Calculated properties

- K₂Ba(VO)₂(P₂O₇)₂ (Cm): r²SCAN+U Li insertion capacity 38 mAh/g
- NiTc₂O₈ (P3̄c1): r²SCAN+U Li insertion capacity 69 mAh/g
- Rb₂V(PO₄)₂ (P1̄), element: Li: derived from the filling of voids (a learned potential's choice of filling) Li insertion capacity 64 mAh/g
- AlV4O8 (R3m), element: Li: derived from the filling of voids (a learned potential's choice of filling) Li insertion capacity 73 mAh/g
- GeV₂O₆ (P1̄): derived from the filling of voids (a learned potential's choice of filling) Li insertion capacity 97 mAh/g
- BaV(PO4)2 (C2/m), element: Li: derived from the filling of voids (a learned potential's choice of filling) Li insertion capacity 70 mAh/g